First-principles data

Ca$_2$PdSnO$_6$ (space group P2$_1$/c, No. 14) by r²SCAN shifted to the HSE06 gap → refractive index at long wavelengths 2.39, electronic permittivity 5.72, refractive index at 589 nm 2.59, birefringence at long wavelengths 0.021, birefringence at 589 nm 0.029, onset of direct absorption at 1 per μm 2.80 eV
CaSc$_3$In$_4$ (space group R$\bar{3}$m, No. 166) by r2SCAN → shear modulus 22.5 GPa, Young's modulus 60.0 GPa, Poisson ratio 0.34, density 5.57 g/cm³, hydrostatic bulk modulus 60.7 GPa, universal anisotropy index 11
Ag$_2$AuGa$_2$ (space group C2/c, No. 15) by r2SCAN → unscreened plasma energy of free electrons 5.66 eV, least unscreened plasma energy over polarisations 4.72 eV, lowest plasmon 11.11 eV, plasmonic quality −ε1/ε2 at 633 nm 0.61, sunlight absorbed by an opaque piece 26 %, daylight through a 10 nm film 16 %
TlMoH$_2$Cl$_8$ (space group P$\bar{1}$, No. 2) by r²SCAN+U+rVV10 → hole mass (at 3° from c) 1.9 m_e, hole mass (at 22° from a) 2.6 m_e, hole mass (at 21° from the normal to the ac plane) 7.5 m_e
Cr2(NH3)6(NH2)3I3 (space group P63/mmc) by r²SCAN+rVV10 shifted to the HSE06 gap → refractive index at 589 nm (across c) 1.75, refractive index at 589 nm (along c) 1.78
CaAcAsH$_2$ (space group Cmcm, No. 63) by r²SCAN shifted to the HSE06 gap → refractive index at long wavelengths 2.91, electronic permittivity 8.48, refractive index at 589 nm 3.55, birefringence at long wavelengths 0.138, birefringence at 589 nm 0.231, onset of direct absorption at 1 per μm 1.49 eV
FrCeAgS3 (space group Cmcm) by r²SCAN+rVV10 shifted to the HSE06 gap → refractive index at long wavelengths 2.46, electronic permittivity 6.03, refractive index at 589 nm 3.05, birefringence at long wavelengths 0.333, birefringence at 589 nm 0.966, onset of direct absorption at 1 per μm 2.04 eV
Y$_3$BeCrS$_7$ (space group P6$_3$, No. 173) by HSE06 → calculated band gap 2.12 eV
Sc$_8$Mo (space group I4/mmm, No. 139) by r2SCAN → states at the Fermi level 1.06 per eV per atom
Cs$_3$NaMo$_2$O$_8$ (space group P$\bar{3}$m1, No. 164) by r²SCAN shifted to the HSE06 gap → onset of direct absorption at 1 per μm 6.12 eV, calculated onset above band gap 0.03 eV, onset of direct absorption at 10 per μm 6.18 eV, direct absorption at 589 nm 0.00 per μm, efficiency of an ideal solar cell 0.5 μm thick by direct absorption 0.0 %
CaHg$_4$F$_{12}$ (space group I4/mmm, No. 139) by r2SCAN → interband ε2 (0.5 eV) 4.1, interband ε2 (0.75 eV) 3.6, interband ε2 (1 eV) 1.0, interband ε2 (1.25 eV) 0.55, interband ε2 (1.5 eV) 0.26, interband ε2 (2 eV) 0.40
K$_2$TlNpO$_5$ (space group Immm, No. 71) by r2SCAN → electron mass (along b) 11 m_e, electron mass (along a) 41 m_e
glaserite-type K$_3$YV$_2$O$_8$ by r2SCAN → distance to the next valence band 0.00 eV
As$_8$Te$_9$ (space group R$\bar{3}$m, No. 166) by r²SCAN+rVV10 → plasma frequency 0.63 eV, rms Fermi velocity 3.60 ×10⁵ m/s, resistivity times mean free path 483 ×10⁻¹⁶ Ω m², lowest plasma frequency 0.40 eV, highest plasma frequency 0.71 eV, resistivity times mean free path along best axis 384 ×10⁻¹⁶ Ω m²
BaCaAl (space group I4mm) by r2SCAN → wavelength (dip in reflectance) 480 nm, reflectance (dip in reflectance) 44 %
Ti3Te5 (space group P-1) by r²SCAN+rVV10 → plasma frequency 1.44 eV, rms Fermi velocity 2.09 ×10⁵ m/s, resistivity times mean free path 54.5 ×10⁻¹⁶ Ω m², lowest plasma frequency 1.10 eV, highest plasma frequency 1.76 eV, resistivity times mean free path along best axis 36.6 ×10⁻¹⁶ Ω m²